TiC(100) (clean surface), reaction [C4H9S]* + Ru(EtCp)2 → EtCp* + [C4H9S]Ru(EtCp) (Ru(EtCp)2 = bis(ethylcyclopentadienyl)ruthenium) at a full inhibitor layer of butanethiol (bound by BuSH → C4H9S* + H*; 2.5 per nm²), less one molecule per cell,, lateral cell area 1.21 nm², under 10 Pa of gas; transition-state theory on rev-vdW-DF2//r2SCAN+rVV10 (remark: not checked against measurements; no saddle was found; the products lie above the transition state; with estimated vibrations); log10 of the net rate per site in s⁻¹, ignoring competing reactions (150 °C) -20.4; log10 of the net rate per site in s⁻¹, ignoring competing reactions (250 °C) -15.7; log10 of the net rate per site in s⁻¹, ignoring competing reactions (350 °C) -12.5
alpha-cristobalite SiO₂(101) with 4.9 surface Si-H sites/nm², reaction Mo(PhEt)2 → Mo(PhEt)* + PhEt (Mo(PhEt)2 = bis(ethylbenzene)molybdenum), lateral cell area 1.63 nm², under 10 Pa of gas; transition-state theory on r2SCAN+rVV10 (remark: this method missed its lab check on sticking probabilities; a lower path may exist; from a constrained structure, not a true saddle; with estimated vibrations); log10 of the net rate per site in s⁻¹, ignoring competing reactions (150 °C) -24.1; log10 of the net rate per site in s⁻¹, ignoring competing reactions (250 °C) -19.6; log10 of the net rate per site in s⁻¹, ignoring competing reactions (350 °C) -16.5; log10 of the net rate per site in s⁻¹, ignoring competing reactions (450 °C) -14.2
pristine W(110), reaction C8H20NSi* → CH2* + C7H18NSi* at a full inhibitor layer of (tert-butyl)(dimethylamino)dimethylsilane (bound by SiMe2(tBu)(NMe2) → SiC8H20N* + ½ H2; 2.0 per nm²), slab cell with a surface area of 1.48 nm²; transition-state theory on r2SCAN+rVV10 (remark: this method missed its lab check on layers' densities and losses; faster ways of decomposing weren't searched; the product can fall back, so it assumes a further step that takes 1 s; the products may lie far above their lowest places; with estimated vibrations); log10 of the net rate per site in s⁻¹, ignoring competing reactions (150 °C) 3.5; log10 of the net rate per site in s⁻¹, ignoring competing reactions (250 °C) 2.8; log10 of the net rate per site in s⁻¹, ignoring competing reactions (350 °C) 2.3; log10 of the net rate per site in s⁻¹, ignoring competing reactions (450 °C) 1.9
pristine Ru(0001), reaction Ru(tmm)(CO)3 → Ru(tmm)(CO)2* + CO* (Ru(tmm)(CO)3 = tricarbonyl(trimethylenemethane)ruthenium) at a full inhibitor layer of benzenethiol (bound by PhSH → C6H5S* + ½ H2; 1.9 per nm²), lateral cell area 1.57 nm², under 10 Pa of gas; transition-state theory on r2SCAN+rVV10 (remark: not checked against measurements; from a constrained structure, not a true saddle; the inhibitors move aside, over an unknown barrier; the product can fall back, so it assumes a further step that takes 1 s; the top may be a constrained point on the way into the layer; with estimated vibrations); log10 of the net rate per site in s⁻¹, ignoring competing reactions (150 °C) -3.3; log10 of the net rate per site in s⁻¹, ignoring competing reactions (250 °C) -5.4; log10 of the net rate per site in s⁻¹, ignoring competing reactions (350 °C) -6.8